Calculated properties

Calculations on PbS2Sn in P21/c (temperature: 600, bands: hse06, carriers: electrons, doping: 19) with AMSET without the carriers' screening of phonons (r²SCAN's bands fitted to HSE06's, with spin-orbit coupling) yield a thermoelectric power from AMSET for 10¹⁹ electrons/cm³ at 600 K of -347 uV/K, an n-type PF_max at 600 K calculated with AMSET of 12.3 μW/(cm K²), a peak n-type thermoelectric power factor S²σ at 600 K along the most favorable axis, from AMSET of 25.1 μW/(cm K²), a best-to-worst-axis S²σ ratio at 600 K from AMSET, at the electron concentration that maximizes the best-axis S²σ of 6.1 and a peak n-type ZT at 600 K with an assumed lattice thermal conductivity of 0.52. With AMSET without the carriers' screening of phonons (r²SCAN's bands fitted to HSE06's, with spin-orbit coupling), we obtain for I2Zr in P63/mmc (temperature: 600, bands: hse06, carriers: electrons, doping: 19) a thermoelectric power from AMSET for 10¹⁹ electrons/cm³ at 600 K of -464 uV/K, an n-type PF_max at 600 K calculated with AMSET of 76.8 μW/(cm K²), a peak n-type thermoelectric power factor S²σ at 600 K along the most favorable axis, from AMSET of 77.4 μW/(cm K²), a best-to-worst-axis S²σ ratio at 600 K from AMSET, at the electron concentration that maximizes the best-axis S²σ of 1.0 and a peak n-type ZT at 600 K with an assumed lattice thermal conductivity of 2.37.